Crystal  Symmetry  System  Method  Remark  EA [eV]
CdKRbO2 (110) surface  I4mm  11.3 Å thick  HLE17  -  2.57
In5NP2As2  Cm  (010) surface, 8.2 Å film  BEEF-vdW  -  4.47
trirutile Ta2NiO6 (001) surface  -  18.0 Å thick  WC  -  5.95
BeZn4S5  R3m  (11-20) surface, 7.4 Å film  GAM  -  3.22
ordered In0.75Ga0.25Te0.5Se0.5  Pm  2D sheet, thickness of 2 layers  MVS  doubtful  4.19
NaC (010) surface  Immm  10.8 Å thick  HLE17  -  1.91
ordered Pb2CdS1.5Se1.5 (010) surface  C2/m  12.4 Å thick  HSE06 hybrid DFT  -  3.23
Sr3NaSb2H (100) surface  Immm  4.7 Å thick  DFT (PBEsol)  -  1.56